r²SCAN+rVV10 predicts that rhombohedral Pt₃CoO₈ in R3̄m has an effective hole mass parallel to the ab plane of 1.8 mₑ and a hole mass parallel to the c-axis of 14 mₑ.
r2SCAN gives triclinic PaNiKS₄ in P1̄ a net magnetization of 0.00 Bohr magnetons per atom.
r2SCAN gives monoclinic Ni₃FeMo₆N₂ in P2₁ an average Bader volume per Mo atom of 13.4 Å³, an average Bader volume per Fe atom of 11.8 Å³, an average Bader volume per Ni atom of 12.5 Å³ and an average Bader volume per N atom of 8.3 Å³.
r2SCAN predicts that Er4PdGa12 in Im-3m has a D(EF) of 0.17 per eV per atom.
r2SCAN predicts that orthorhombic Al₃LaSrO₇ in Cmm2 has a C44 of 51.8 GPa, a C55 of 46.1 GPa and a C66 of 60.3 GPa.
r2SCAN gives RbFeCrS3 in P21/m a 3p orbital population per S atom (occupied states) of 4.8 and a mean energy of the filled sulfur 3p states measured from the Fermi level of -3.54 eV.
HSE06 gives monoclinic C₁₁H₁₅N₃O₃ in P2₁ a calculated bandgap of 2.79 eV.
r2SCAN gives La4PtGa3 in Pmm2 a 4s orbital population per Ga atom (occupied states) of 1.1, a mean energy of the filled gallium 4s states measured from the Fermi level of -6.00 eV, a 4p orbital population per Ga atom (occupied states) of 2.2 and a mean energy of the filled gallium 4p states measured from the Fermi level of -1.58 eV.